{"compound": "melt-quenched amorphous InGaZnO4 (quench rate 3 K/ps)", "system": "O atom (bonded to 1 In, 1 Ga and 1 Zn; 3.16 Å from the defect) at an O vacancy holding one H (charge +1; as H on metal; the missing O was bonded to 3 In; nearest metals In at 2.1 Å, In at 2.1 Å, In at 2.2 Å, Zn at 2.9 Å and Ga at 3.4 Å)", "method": "r2SCAN", "remark": "such values missed their lab check; a learned potential made the glass", "nuclear quadrupole coupling constant C_Q of ¹⁷O [MHz]": 4.11, "electric field gradient asymmetry parameter": 0.47}